PBEsol gives a hydrogen adatom on palladium (111) a shortest distance to an Pd atom at the most stable adsorption site of 1.80 Å, an adatom height at the lowest-energy site, relative to the outermost atom of the clean surface of 0.83 Å, a QTAIM (Bader) charge at the minimum-energy site of -0.07 e, an abs(μ_spin) on the adatom (Hirshfeld, lowest site) of 0.00 μB and a ΔE_hcp-fcc of 0.054 eV.
r2SCAN+rVV10 gives one Pd adatom on pseudomorphic 2 ML Pd/Mo(110) (remark: probably depends on the cell's size; the added element's arrangement is assumed) a shortest distance to an Pd atom at the transition state of the lowest-barrier hop of 2.51 Å, an adatom height at the transition state of the easiest hop, relative to the clean surface's outermost atom of 1.91 Å, a Bader charge at the transition state of the lowest-barrier hop of 0.03 e and an adatom local spin magnetic moment, magnitude, by Hirshfeld analysis at the saddle of the minimum-barrier hop of 0.13 μB.